First-principles data

r2SCAN run on TiGeO4 (space group F-43m) (remark: doubtful: the cell and its end members may not have kept one structure) finished: ΔE_mix vs. Fd-3m TiO2 and Fd-3m GeO2 = -48.32 meV/atom